First-principles data

compound  space group  functional  result
K2PbSnAs2  P3m1  DFT-LDA  bulk modulus 30 GPa
monoclinic ordered Sn0.5Ge0.5S2  P2_1, monoclinic  r2SCAN+SOC  mean electron mass 0.48 electron masses